Simulation summary

Mg2Cd2TeSe3 [C2] by HSEsol => mean atomic volume 28.4 A^3/atom